Computed values

| Crystal | Symmetry | Case | Method | Result |
|---|---|---|---|---|
| intermetallic InNiBi | F-43m | - | PBEsol+DMFT | largest screened d-shell local moment in the paramagnetic phase 0.050 μB; instantaneous d-shell moment (maximum over sites) 0.950 μB; quasiparticle mass renormalization 1.185 |
| IrNiSi | F-43m | - | PBEsol+DMFT | largest screened d-shell local moment in the paramagnetic phase 0.059 μB; instantaneous d-shell moment (maximum over sites) 0.988 μB; quasiparticle mass renormalization 1.157 |
| MnPdS2 | R-3m | - | PBEsol+DMFT | largest screened d-shell local moment in the paramagnetic phase 3.074 μB; instantaneous d-shell moment (maximum over sites) 3.344 μB |
| intermetallic TaCo2In | Fm-3m | (110) facet, 8.6-Å-thick slab | PBEsol+DMFT | largest screened d-shell local moment in the paramagnetic phase 0.357 μB; instantaneous d-shell moment (maximum over sites) 1.488 μB; quasiparticle mass renormalization 1.553 |
| intermetallic Pt4Ni3 | R3 | - | PBEsol+DMFT | largest screened d-shell local moment in the paramagnetic phase 0.388 μB; instantaneous d-shell moment (maximum over sites) 1.061 μB |
| intermetallic TaRh2Ga | P4/mmm | (110) facet, 4.1-Å-thick slab | PBEsol+DMFT | largest screened d-shell local moment in the paramagnetic phase 0.017 μB; instantaneous d-shell moment (maximum over sites) 1.224 μB; quasiparticle mass renormalization 1.046 |
| NiHfAs2 (nickel hafnium arsenide) | Pnma | - | PBEsol+DMFT | largest screened d-shell local moment in the paramagnetic phase 0.048 μB; instantaneous d-shell moment (maximum over sites) 1.002 μB; quasiparticle mass renormalization 1.102 |
| Ni5SiSe2 | I4/mmm | - | PBEsol+DMFT | largest screened d-shell local moment in the paramagnetic phase 0.087 μB; instantaneous d-shell moment (maximum over sites) 1.022 μB; quasiparticle mass renormalization 1.329 |
| MnIrCl6 (manganese iridium chloride) | C2 | nanosheet, 1-layer | PBEsol+DMFT | largest screened d-shell local moment in the paramagnetic phase 4.570 μB; instantaneous d-shell moment (maximum over sites) 4.621 μB |
| BaCoSe2O8 | R-3 | neutral O vacancy (4-fold site), 36-atom cell | PBEsol+DMFT | largest screened d-shell local moment in the paramagnetic phase 2.869 μB; instantaneous d-shell moment (maximum over sites) 2.896 μB |
| intermetallic MnFe2Al | F-43m | - | PBEsol+DMFT | largest screened d-shell local moment in the paramagnetic phase 2.283 μB; instantaneous d-shell moment (maximum over sites) 2.875 μB |
| chalcopyrite cadmium tin arsenide | I-42d | Mo at the Sn position, 1 out of 8 | PBEsol+DMFT | largest screened d-shell local moment in the paramagnetic phase 1.666 μB; instantaneous d-shell moment (maximum over sites) 2.286 μB |
| cubic Laves phase TiCo2 | - | Re at the Ti position, dopant: Re, 25% | PBEsol+DMFT | largest screened d-shell local moment in the paramagnetic phase 0.290 μB; instantaneous d-shell moment (maximum over sites) 1.623 μB |
| Zr2Mn3Ge4 | Fmmm | - | PBEsol+DMFT | largest screened d-shell local moment in the paramagnetic phase 2.191 μB; instantaneous d-shell moment (maximum over sites) 2.756 μB |
| V2Pd9Bi | P4/mmm | neutral Pd vacancy (site 1 of 4), 24-atom cell | PBEsol+DMFT | largest screened d-shell local moment in the paramagnetic phase 1.992 μB; instantaneous d-shell moment (maximum over sites) 2.579 μB |
| Ni7Al | Fm-3m | Cd substituting for Al, 1 in 4 | PBEsol+DMFT | largest screened d-shell local moment in the paramagnetic phase 0.239 μB; instantaneous d-shell moment (maximum over sites) 1.052 μB |
| Sr2CuF6 | Cmce | Al substituting for Cu, 1 in 4 | PBEsol+DMFT | largest screened d-shell local moment in the paramagnetic phase 0.961 μB; instantaneous d-shell moment (maximum over sites) 0.987 μB |
| intermetallic CaRhGa3 | I4mm | (100) facet, 6.3-Å-thick slab | PBEsol+DMFT | largest screened d-shell local moment in the paramagnetic phase 0.038 μB; instantaneous d-shell moment (maximum over sites) 1.130 μB; quasiparticle mass renormalization 1.029 |
| Y2MnGa3 | P63/mmc | Cu substituting for Mn, 16.7% Cu | PBEsol+DMFT | largest screened d-shell local moment in the paramagnetic phase 3.249 μB; instantaneous d-shell moment (maximum over sites) 3.474 μB |
| Mn4ZnN3 | P63/mmc | O substituting for N (site 1 of 2), 5.56% O | PBEsol+DMFT | largest screened d-shell local moment in the paramagnetic phase 4.261 μB; instantaneous d-shell moment (maximum over sites) 4.359 μB |
| RbMnCl2Br | I4/mcm | neutral Br antisite on the Mn site, 40 atoms/cell | PBEsol+DMFT | largest screened d-shell local moment in the paramagnetic phase 4.858 μB; instantaneous d-shell moment (maximum over sites) 4.872 μB |
| Cu2SiS3 | Cmc21 | vanadium at the Si position, 1 out of 6 | PBEsol+DMFT | largest screened d-shell local moment in the paramagnetic phase 1.396 μB; instantaneous d-shell moment (maximum over sites) 2.082 μB |
| Zr3Cr2N5 (zirconium chromium nitride) | C2/m | - | PBEsol+DMFT | largest screened d-shell local moment in the paramagnetic phase 2.276 μB; instantaneous d-shell moment (maximum over sites) 2.704 μB |
| CrTiCN | P-1 | - | PBEsol+DMFT | largest screened d-shell local moment in the paramagnetic phase 1.822 μB; instantaneous d-shell moment (maximum over sites) 2.463 μB |
| CaZrMn4Si4 (calcium zirconium manganese silicide) | P4/mmm | Sc at the Zr position, 1 out of 4 | PBEsol+DMFT | largest screened d-shell local moment in the paramagnetic phase 2.129 μB; instantaneous d-shell moment (maximum over sites) 2.707 μB |
| HfZrVS6 (hafnium zirconium vanadium sulfide) | R3 | neutral Hf vacancy, 36 atoms/cell | PBEsol+DMFT | largest screened d-shell local moment in the paramagnetic phase 0.108 μB; instantaneous d-shell moment (maximum over sites) 1.723 μB |
| 3R-copper(I) aluminate | - | Ru at the Al position, 1 out of 7 | PBEsol+DMFT | largest screened d-shell local moment in the paramagnetic phase 0.915 μB; instantaneous d-shell moment (maximum over sites) 1.344 μB |
| C15 NbCo2 | Fd-3m | Sb at the Co position, dopant: Sb, 25% | PBEsol+DMFT | largest screened d-shell local moment in the paramagnetic phase 0.279 μB; instantaneous d-shell moment (maximum over sites) 1.768 μB |
| Ag5Bi2O6 | P-31m | Cu substituting for Ag (3-fold site), 1 in 15 | PBEsol+DMFT | largest screened d-shell local moment in the paramagnetic phase 0.878 μB; instantaneous d-shell moment (maximum over sites) 0.984 μB |
| intermetallic FeCo9 | P-6m2 | - | PBEsol+DMFT | largest screened d-shell local moment in the paramagnetic phase 1.628 μB; instantaneous d-shell moment (maximum over sites) 2.333 μB |
| Cs2MnF2Cl4 | I4/mmm | neutral Mn vacancy, 36 atoms/cell | PBEsol+DMFT | largest screened d-shell local moment in the paramagnetic phase 3.149 μB; instantaneous d-shell moment (maximum over sites) 3.345 μB |
| HfNb2Zr3GeSi2 | Amm2 | - | PBEsol+DMFT | largest screened d-shell local moment in the paramagnetic phase 0.069 μB; instantaneous d-shell moment (maximum over sites) 1.721 μB; quasiparticle mass renormalization 1.046 |